DFT results

Cu (copper) [Fm-3m], substitutional Mn-Si pair (both on Cu sites), separated by 3.59 Å, their lattice sites by 3.57 Å, 4 host atoms adjacent to both, 108-site supercell by r2SCAN → d_min(Si-Cu) 2.52 Å, offset Δr(Si) from the lattice site 0.01 Å